Relaxed structures from a DFT study of the Zn vacancy at the threading mixed (a+c) dislocation in ZnO (P63mc)

They can include metastable forms and reference structures, such as a clean host or a free molecule. Learned potentials proposed many of the starting structures, and made any amorphous part.

The defect in the dipole's cell (O336Zn335, charge -1, net moment 1 μB), relaxed in r2SCAN:
671
Lattice="19.4025 -19.5811 2.2742 19.1206 19.5811 -3.3933 0 0 10.4225" pbc="T T T"
O 17.105 12.1 -2.013
O 23.562 12.121 -1.973
O 15.604 14.983 -1.978
O 21.913 9.297 -1.94
O 20.352 12.103 -1.92
O 18.892 14.915 -1.831
O 22.133 14.927 -1.814
Zn 28.462 7.412 -1.741
Zn 13.818 10.282 -1.661
Zn 26.767 10.22 -1.589
O 17.657 17.724 -1.64
O 20.866 17.718 -1.618
Zn 15.419 7.35 -1.506
Zn 15.46 13.074 -1.474
Zn 25.211 7.472 -1.383
Zn 17.028 10.209 -1.422
Zn 23.538 10.253 -1.366
Zn 25.196 13.048 -1.389
Zn 26.999 4.733 -1.323
Zn 18.711 7.416 -1.297
Zn 21.983 7.452 -1.257
Zn 20.292 10.227 -1.317
Zn 18.714 13.019 -1.302
Zn 21.966 13.039 -1.274
Zn 17.238 15.83 -1.209
Zn 20.548 4.665 -1.085
Zn 23.8 4.679 -1.117
Zn 20.509 15.828 -1.135
Zn 35.691 0.928 -1.043
Zn 32.482 1.287 -0.979
Zn 28.926 2.078 -1.005
Zn 25.769 1.929 -0.872
O 32.721 4.862 -0.894
Zn 19.259 18.626 -0.919
Zn 19.369 1.907 -0.805
Zn 22.572 1.908 -0.81
Zn 34.342 3.834 -0.551
Zn 21.338 -0.886 -0.473
Zn 24.53 -0.876 -0.502
Zn 27.704 -0.809 -0.546
O 8.446 1.942 -0.512
O 11.652 1.886 -0.523
O 7.201 4.703 -0.288
O 31.723 -4.428 -0.152
Zn 26.636 -3.653 -0.174
Zn 13.012 0.561 -0.204
O 10.543 4.62 -0.119
O 9.017 7.468 -0.08
Zn 3.626 0.923 0.016
Zn 6.834 0.938 0.011
Zn 10.023 0.882 0.006
Zn 29.994 -3.382 0.093
O 10.691 10.299 0.063
Zn 28.413 -6.381 0.157
Zn 17.041 -3.742 0.155
Zn 5.556 3.738 0.237
O 29.965 4.724 0.245
O 12.304 7.374 0.175
O 28.292 7.513 0.226
Zn 8.818 3.718 0.309
O 13.876 10.282 0.336
O 13.957 4.4 0.364
Zn 7.345 6.54 0.434
O 26.676 10.29 0.378
Zn 31.621 -6.325 0.462
Zn 12.121 3.574 0.524
O 15.479 7.35 0.494
O 15.514 13.098 0.518
O 12.338 -4.736 0.643
O 33.869 -1.746 0.621
O 26.889 4.701 0.646
Zn 10.587 6.467 0.608
O 25.155 7.477 0.586
O 17.065 10.221 0.568
O 23.499 10.279 0.608
O 25.129 13.112 0.584
Zn 15.586 -6.585 0.683
Zn 29.976 6.602 0.654
O 18.735 7.4 0.691
O 21.973 7.441 0.72
O 20.294 10.239 0.664
O 18.729 13.051 0.682
O 21.94 13.079 0.704
O 10.742 -7.503 0.812
Zn 33.32 -3.636 0.835
O 17.262 4.547 0.79
Zn 12.231 9.273 0.799
Zn 28.349 9.36 0.833
O 17.267 15.88 0.784
O 20.494 15.88 0.85
O 30.779 -1.47 0.878
O 35.721 1.002 0.943
O 20.555 4.62 0.901
O 23.779 4.639 0.86
Zn 13.826 6.324 0.946
Zn 14.046 -3.954 1.046
O 32.475 1.22 1.013
O 29 1.915 0.962
Zn 13.81 12.179 0.959
O 25.821 1.849 1.111
Zn 26.818 6.586 1.14
Zn 15.408 9.257 1.078
O 19.226 18.684 1.061
O 7.601 -7.491 1.209
Zn 12.421 -6.602 1.226
O 9.296 -4.693 1.223
O 16.174 1.723 1.198
O 19.389 1.832 1.182
O 22.602 1.845 1.174
Zn 28.519 3.805 1.206
Zn 25.142 9.346 1.158
Zn 17.073 12.099 1.206
Zn 15.561 14.945 1.224
Zn 17.088 6.471 1.266
Zn 23.609 6.533 1.349
Zn 18.667 9.294 1.261
Zn 21.923 9.323 1.293
Zn 20.339 12.103 1.309
Zn 23.571 12.128 1.264
Zn 10.832 -9.361 1.418
O 27.773 -0.942 1.442
Zn 35.483 -0.921 1.359
Zn 15.59 3.629 1.369
O 34.405 3.878 1.407
Zn 20.366 6.523 1.393
Zn 18.867 14.89 1.39
Zn 22.116 14.908 1.417
O 6.201 -4.644 1.483
O 11.334 -1.949 1.527
O 21.36 -0.96 1.511
O 24.571 -0.954 1.479
Zn 32.413 -0.722 1.511
Zn 25.413 3.742 1.525
O 14.937 -1.356 1.571
O 18.137 -1.015 1.572
Zn 18.919 3.729 1.571
Zn 22.191 3.738 1.602
Zn 17.615 17.668 1.583
Zn 20.834 17.681 1.609
Zn 9.256 -6.582 1.718
O 8.164 -1.823 1.665
Zn 34.16 1.948 1.695
Zn 10.946 -3.839 1.773
O 23.362 -3.751 1.791
O 26.626 -3.76 1.824
O 4.957 -1.835 1.752
O 12.968 0.588 1.751
Zn 27.495 0.987 1.811
Zn 30.8 1.951 1.757
O 23.321 -14.887 1.946
O 20.143 -3.757 1.871
Zn 17.833 0.91 1.941
Zn 21.014 0.948 1.915
Zn 24.238 0.955 1.879
O 20.075 -14.897 2.005
O 21.9 -6.548 2.038
O 25.143 -6.54 2.018
O 3.653 0.964 1.998
O 6.865 0.986 1.992
O 10.041 0.954 1.979
O 21.868 -12.122 2.099
O 25.125 -12.105 2.079
O 23.555 -9.33 2.1
O 26.819 -9.32 2.145
O 28.407 -6.532 2.143
O 16.974 -3.871 2.116
O 29.945 -3.812 2.116
Zn 7.821 -3.716 2.099
Zn 14.853 0.642 2.12
O 31.141 3.855 2.123
O 16.866 -14.849 2.179
O 20.322 -9.348 2.201
O 18.691 -6.589 2.227
Zn 4.626 -3.724 2.234
Zn 22.985 -1.85 2.223
Zn 26.196 -1.846 2.191
Zn 29.402 -1.839 2.186
O 5.585 3.783 2.222
Zn 19.807 -18.681 2.31
O 18.646 -12.104 2.252
Zn 19.783 -1.856 2.285
O 8.862 3.782 2.3
Zn 32.842 4.67 2.288
Zn 16.597 -1.962 2.383
Zn 13.062 -1.467 2.35
Zn 9.826 -0.974 2.353
Zn 6.579 -0.92 2.431
O 7.371 6.577 2.418
Zn 21.713 -15.872 2.521
O 17.098 -9.327 2.468
O 31.694 -6.382 2.464
Zn 21.778 -4.645 2.534
Zn 24.997 -4.627 2.507
Zn 3.351 -0.935 2.469
O 12.203 3.676 2.528
Zn 18.481 -15.889 2.615
O 15.423 -12.067 2.567
O 15.489 -6.529 2.647
Zn 28.253 -4.611 2.632
O 10.629 6.502 2.598
O 29.822 6.609 2.617
Zn 20.279 -13.084 2.746
Zn 23.506 -13.06 2.667
Zn 25.185 -10.242 2.735
Zn 23.534 -7.445 2.681
Zn 26.767 -7.426 2.726
Zn 18.638 -4.692 2.713
Zn 11.727 1.74 2.695
Zn 2.043 1.857 2.709
Zn 5.26 1.885 2.697
Zn 8.479 1.874 2.718
Zn 21.964 -10.273 2.764
Zn 28.431 -10.231 2.84
Zn 20.346 -7.478 2.793
O 33.405 -3.598 2.847
O 12.272 9.276 2.796
O 28.253 9.34 2.804
Zn 18.756 -10.272 2.942
O 13.907 -9.279 2.888
Zn 30.03 -7.365 2.918
O 13.845 -3.655 2.893
Zn 7.214 4.674 2.935
Zn 17.078 -13.057 2.952
Zn 31.597 -4.446 3.034
O 13.88 6.321 2.95
O 13.862 12.177 2.961
O 12.256 -11.99 3.086
Zn 17.159 -7.472 3.083
Zn 10.523 4.58 3.091
O 26.716 6.515 3.114
Zn 8.993 7.469 3.138
O 15.447 9.238 3.075
O 25.087 9.315 3.13
O 12.327 -6.49 3.193
Zn 15.509 -4.645 3.201
O 28.331 3.692 3.169
O 18.682 9.275 3.246
O 17.105 12.1 3.198
O 23.556 12.127 3.238
O 15.605 14.982 3.229
Zn 15.566 -10.257 3.28
O 35.441 -0.864 3.34
Zn 29.955 4.803 3.321
O 17.119 6.431 3.257
O 23.55 6.483 3.326
O 21.904 9.299 3.27
Zn 10.648 10.323 3.274
O 20.349 12.105 3.29
Zn 13.895 -13.041 3.379
O 10.716 -9.255 3.381
O 15.651 3.551 3.377
O 20.354 6.479 3.375
Zn 12.237 7.372 3.383
O 18.89 14.916 3.379
O 22.13 14.93 3.397
O 32.361 -0.637 3.468
O 25.306 3.663 3.498
Zn 13.842 4.402 3.543
Zn 28.355 7.524 3.517
Zn 14.004 -7.451 3.552
O 18.919 3.661 3.562
O 22.14 3.665 3.585
Zn 13.817 10.278 3.554
Zn 26.732 10.262 3.628
O 17.642 17.722 3.569
O 20.859 17.718 3.593
O 9.157 -6.488 3.684
O 10.803 -3.693 3.738
O 30.62 1.402 3.68
O 34.201 2.061 3.67
Zn 15.416 7.349 3.706
Zn 15.462 13.071 3.738
Zn 12.403 -10.188 3.765
Zn 33.788 -1.869 3.818
O 27.374 0.911 3.788
Zn 25.171 7.484 3.819
Zn 17.026 10.209 3.79
Zn 23.523 10.261 3.846
Zn 25.182 13.065 3.824
Zn 12.512 -4.662 3.894
O 17.789 0.839 3.919
O 20.961 0.871 3.895
O 24.154 0.866 3.859
Zn 26.905 4.74 3.941
Zn 18.704 7.417 3.915
Zn 20.285 10.23 3.895
Zn 18.712 13.02 3.91
Zn 21.96 13.044 3.937
Zn 17.221 4.604 3.999
Zn 21.966 7.456 3.955
Zn 17.24 15.827 4.008
Zn 10.836 -7.434 4.06
O 7.729 -3.628 4.071
O 29.299 -1.879 4.145
O 14.774 0.589 4.082
Zn 20.532 4.665 4.128
Zn 23.753 4.684 4.101
Zn 20.506 15.829 4.078
O 4.573 -3.659 4.212
O 22.923 -1.922 4.202
O 26.115 -1.932 4.171
Zn 35.717 0.905 4.175
Zn 32.554 1.223 4.188
Zn 28.892 2.119 4.226
O 19.83 -18.631 4.295
O 19.725 -1.929 4.264
O 12.97 -1.32 4.316
O 9.734 -0.877 4.341
Zn 25.768 1.916 4.324
O 32.826 4.753 4.339
Zn 19.25 18.624 4.291
Zn 7.64 -7.463 4.449
O 16.595 -2.09 4.361
O 3.303 -0.874 4.449
O 6.508 -0.843 4.413
Zn 30.614 -0.492 4.4
Zn 16.158 1.858 4.408
Zn 19.368 1.905 4.405
Zn 22.573 1.901 4.399
O 21.735 -15.827 4.503
Zn 9.328 -4.709 4.471
O 21.717 -4.69 4.51
O 24.965 -4.67 4.493
O 18.505 -15.827 4.592
O 23.517 -13.022 4.647
O 28.274 -4.61 4.635
Zn 34.514 3.766 4.597
O 20.276 -13.04 4.72
O 21.948 -10.252 4.739
O 25.197 -10.221 4.717
O 23.515 -7.453 4.659
O 26.791 -7.419 4.716
Zn 6.194 -4.658 4.72
O 18.543 -4.748 4.681
Zn 21.338 -0.889 4.738
Zn 24.536 -0.892 4.708
Zn 27.679 -0.839 4.653
O 2.011 1.91 4.688
O 5.226 1.94 4.678
O 8.446 1.943 4.699
O 11.651 1.887 4.689
O 28.462 -10.217 4.831
O 20.292 -7.486 4.763
Zn 11.252 -2.066 4.768
Zn 14.902 -1.287 4.801
Zn 18.119 -0.907 4.795
O 17.063 -13.004 4.922
O 18.717 -10.252 4.911
O 30.078 -7.366 4.924
Zn 8.124 -1.87 4.895
O 7.206 4.707 4.923
Zn 18.236 -17.731 5.039
Zn 23.344 -3.686 5.022
Zn 4.925 -1.868 4.981
Zn 13.009 0.561 5.006
O 17.076 -7.498 5.051
O 31.714 -4.434 5.062
Zn 20.148 -3.677 5.104
Zn 26.584 -3.663 5.063
O 10.544 4.624 5.092
O 9.02 7.477 5.132
Zn 20.137 -14.936 5.235
Zn 23.357 -14.917 5.176
O 15.502 -10.249 5.247
Zn 25.136 -6.485 5.246
O 15.352 -4.755 5.155
Zn 29.884 -3.577 5.197
Zn 3.631 0.92 5.227
Zn 6.836 0.937 5.223
Zn 10.022 0.882 5.217
Zn 21.907 -12.126 5.335
Zn 25.135 -12.102 5.31
Zn 23.569 -9.302 5.334
Zn 21.915 -6.495 5.273
O 29.881 4.801 5.26
O 10.692 10.317 5.271
Zn 16.963 -14.905 5.391
O 13.846 -12.988 5.354
Zn 20.366 -9.327 5.44
Zn 26.809 -9.281 5.377
Zn 28.379 -6.432 5.392
Zn 17.04 -3.739 5.367
Zn 5.564 3.738 5.448
O 12.304 7.382 5.387
Zn 18.717 -12.127 5.49
O 13.899 -7.493 5.516
Zn 18.738 -6.536 5.471
Zn 8.821 3.719 5.521
Zn 31.588 3.966 5.545
O 28.305 7.531 5.48
O 13.871 10.297 5.549
O 13.957 4.403 5.575
Zn 7.35 6.544 5.646
O 26.678 10.294 5.597
O 12.312 -10.219 5.73
Zn 17.176 -9.344 5.708
Zn 31.621 -6.34 5.675
Zn 12.122 3.576 5.736
O 15.477 7.356 5.706
O 15.511 13.106 5.728
Zn 15.541 -12.129 5.795
O 33.825 -1.748 5.815
Zn 10.588 6.471 5.82
O 25.147 7.482 5.789
O 17.063 10.225 5.779
O 23.498 10.281 5.82
O 25.129 13.115 5.798
Zn 15.586 -6.572 5.893
O 12.345 -4.718 5.856
O 26.933 4.701 5.905
Zn 29.985 6.628 5.922
O 18.733 7.402 5.902
O 21.971 7.444 5.933
O 20.292 10.241 5.876
O 18.726 13.053 5.893
O 21.939 13.08 5.915
O 10.738 -7.472 6.024
O 17.26 4.549 6.003
Zn 12.228 9.282 6.011
O 17.267 15.884 5.998
Zn 14.011 -9.34 6.138
Zn 33.329 -3.658 6.053
O 32.586 1.302 6.141
O 20.553 4.622 6.114
O 23.777 4.649 6.076
Zn 28.353 9.387 6.068
O 20.494 15.882 6.062
O 35.735 0.998 6.159
O 28.961 2.025 6.187
Zn 13.825 6.327 6.157
Zn 13.8 12.199 6.17
Zn 12.402 -12.07 6.331
Zn 14.05 -3.927 6.263
O 30.601 -0.541 6.341
O 25.79 1.862 6.304
Zn 26.805 6.598 6.348
Zn 15.403 9.264 6.289
O 19.234 18.69 6.27
O 7.589 -7.461 6.416
Zn 12.424 -6.585 6.436
O 9.294 -4.678 6.435
O 16.173 1.722 6.41
O 19.385 1.833 6.392
O 22.593 1.849 6.382
Zn 25.139 9.349 6.373
Zn 17.069 12.103 6.419
Zn 15.558 14.951 6.444
Zn 28.631 3.926 6.548
Zn 17.085 6.473 6.478
Zn 18.664 9.297 6.474
Zn 21.921 9.325 6.506
Zn 20.337 12.105 6.521
Zn 23.569 12.13 6.477
Zn 10.811 -9.328 6.624
O 27.679 -0.891 6.608
Zn 35.467 -0.923 6.564
Zn 15.589 3.629 6.581
O 34.503 3.872 6.566
Zn 20.364 6.525 6.606
Zn 23.607 6.542 6.571
Zn 18.866 14.892 6.603
Zn 22.115 14.91 6.629
O 6.196 -4.631 6.693
O 11.332 -1.942 6.739
O 21.352 -0.96 6.722
O 24.554 -0.952 6.688
Zn 32.488 -0.658 6.715
Zn 25.416 3.751 6.72
O 14.931 -1.366 6.78
O 18.132 -1.017 6.784
Zn 18.917 3.73 6.783
Zn 22.191 3.741 6.815
Zn 17.625 17.676 6.797
Zn 20.836 17.684 6.821
Zn 9.247 -6.565 6.931
O 8.16 -1.817 6.877
O 18.21 -17.672 7.017
Zn 10.945 -3.832 6.984
O 23.369 -3.751 7.007
O 4.953 -1.829 6.963
O 12.969 0.59 6.961
Zn 27.468 1.028 6.995
Zn 30.726 1.518 6.967
Zn 34.194 1.973 6.962
O 20.145 -3.758 7.084
O 26.646 -3.732 7.056
Zn 21.009 0.949 7.125
Zn 24.228 0.957 7.089
O 20.107 -14.893 7.21
O 23.334 -14.882 7.156
O 21.906 -6.546 7.25
O 25.153 -6.529 7.228
O 29.99 -3.65 7.195
Zn 17.831 0.909 7.153
O 3.655 0.964 7.209
O 6.865 0.989 7.203
O 10.042 0.957 7.19
O 21.881 -12.116 7.309
O 25.134 -12.093 7.293
O 23.563 -9.323 7.312
O 16.974 -3.876 7.329
Zn 7.816 -3.707 7.311
Zn 29.374 -1.707 7.268
Zn 14.853 0.639 7.331
O 16.942 -14.833 7.36
O 20.331 -9.345 7.411
O 26.83 -9.29 7.363
O 18.694 -6.59 7.439
O 28.428 -6.45 7.378
Zn 4.62 -3.717 7.446
Zn 22.977 -1.85 7.435
Zn 26.183 -1.825 7.438
O 31.429 3.579 7.376
O 5.589 3.785 7.434
Zn 19.82 -18.689 7.522
O 18.667 -12.1 7.46
Zn 19.778 -1.857 7.497
O 8.864 3.784 7.512
Zn 16.593 -1.967 7.597
Zn 13.055 -1.456 7.563
Zn 9.823 -0.969 7.565
Zn 6.574 -0.916 7.643
Zn 33.081 4.678 7.649
O 7.374 6.58 7.63
Zn 21.733 -15.875 7.732
O 17.105 -9.331 7.677
O 31.683 -6.338 7.676
Zn 21.783 -4.645 7.747
Zn 25.015 -4.617 7.721
Zn 3.345 -0.933 7.679
O 12.204 3.677 7.74
Zn 18.531 -15.895 7.821
O 15.465 -12.076 7.765
O 10.63 6.504 7.809
Zn 23.516 -13.055 7.879
Zn 25.197 -10.228 7.946
Zn 23.545 -7.438 7.893
Zn 26.791 -7.388 7.94
O 15.491 -6.538 7.858
Zn 18.64 -4.694 7.925
Zn 28.334 -4.501 7.871
Zn 11.727 1.742 7.907
Zn 2.046 1.857 7.921
Zn 5.261 1.887 7.909
Zn 8.479 1.877 7.93
O 29.943 6.395 7.883
Zn 20.296 -13.082 7.956
Zn 21.973 -10.268 7.976
Zn 20.351 -7.476 8.004
O 12.273 9.277 8.007
O 28.29 9.27 8.032
Zn 28.435 -10.223 8.053
O 13.915 -9.296 8.104
Zn 30.031 -7.35 8.133
O 13.85 -3.66 8.116
O 33.412 -3.581 8.057
Zn 7.217 4.678 8.147
Zn 17.117 -13.059 8.177
Zn 18.766 -10.269 8.151
Zn 31.587 -4.401 8.247
O 13.882 6.322 8.161
O 13.863 12.179 8.169
O 12.283 -12.032 8.296
Zn 17.163 -7.475 8.293
Zn 10.524 4.582 8.302
O 26.747 6.513 8.312
Zn 8.995 7.474 8.349
O 15.449 9.239 8.285
O 25.101 9.303 8.341
O 12.332 -6.497 8.405
Zn 15.51 -4.655 8.413
Zn 13.956 -13.027 8.544
Zn 15.581 -10.263 8.493
O 35.467 -0.848 8.539
O 28.591 3.795 8.504
O 17.124 6.431 8.468
O 23.575 6.484 8.545
O 18.686 9.274 8.458
Zn 10.651 10.33 8.488
O 10.73 -9.268 8.591
O 15.655 3.552 8.589
O 20.364 6.48 8.587
Zn 12.239 7.374 8.594
O 32.453 -0.602 8.664
O 25.372 3.676 8.696
Zn 14.006 -7.463 8.763
O 18.929 3.665 8.774
O 22.167 3.676 8.798
Zn 13.845 4.403 8.755
Zn 30.482 4.584 8.791
O 9.164 -6.493 8.899
O 10.805 -3.694 8.949
O 30.586 1.248 8.93
O 34.156 2.091 8.942
Zn 12.411 -10.214 8.97
O 27.365 0.943 8.984
Zn 12.511 -4.668 9.103
Zn 33.827 -1.858 9.057
O 17.791 0.839 9.131
O 20.963 0.875 9.106
O 24.157 0.883 9.073
O 29.195 -1.852 9.197
Zn 17.227 4.604 9.21
Zn 10.843 -7.442 9.27
O 7.732 -3.629 9.284
O 14.776 0.586 9.291
O 4.573 -3.658 9.424
O 22.925 -1.917 9.414
O 26.118 -1.903 9.414
O 19.839 -18.636 9.504
O 19.727 -1.928 9.476
O 12.97 -1.319 9.527
Zn 30.669 -0.646 9.539
O 16.595 -2.092 9.574
O 9.735 -0.878 9.553
O 6.51 -0.843 9.624
Zn 16.158 1.858 9.619
O 21.747 -15.828 9.714
Zn 7.639 -7.455 9.666
Zn 9.33 -4.711 9.682
O 21.728 -4.684 9.722
O 24.993 -4.655 9.704
O 3.305 -0.871 9.66
O 18.536 -15.83 9.799
O 20.286 -13.039 9.932
O 23.523 -13.018 9.858
O 25.206 -10.209 9.928
O 23.527 -7.444 9.871
O 26.814 -7.392 9.927
Zn 6.194 -4.654 9.934
O 18.548 -4.748 9.892
O 28.375 -4.538 9.868
O 2.004 1.911 9.9
O 5.223 1.94 9.889
O 21.955 -10.246 9.951
O 28.466 -10.212 10.042
O 20.297 -7.482 9.974
Zn 11.253 -2.067 9.98
Zn 14.901 -1.291 10.015
Zn 18.119 -0.907 10.006
O 17.079 -13.004 10.144
O 18.724 -10.248 10.121
O 30.09 -7.366 10.132
Zn 8.124 -1.87 10.107
Zn 18.247 -17.733 10.249
Zn 23.363 -3.682 10.228
Zn 4.926 -1.866 10.192
O 17.08 -7.501 10.261
Zn 20.155 -3.677 10.314
Zn 23.365 -14.912 10.389
O 15.358 -4.767 10.366
Zn 20.157 -14.933 10.454
O 13.885 -13.009 10.503
Zn 21.915 -12.121 10.546
Zn 25.141 -12.092 10.52
O 15.51 -10.254 10.458
Zn 23.576 -9.294 10.544
Zn 21.922 -6.491 10.484
Zn 25.15 -6.473 10.458
Zn 17.021 -14.903 10.636
Zn 26.82 -9.259 10.581
Zn 18.731 -12.12 10.706
Zn 20.372 -9.322 10.652
O 13.899 -7.508 10.727
Zn 18.74 -6.536 10.682
O 12.321 -10.27 10.935
Zn 17.18 -9.345 10.923
Zn 15.55 -12.13 11.022
Zn 14.006 -9.358 11.346
Zn 12.449 -12.127 11.546
O 18.197 -17.666 12.226
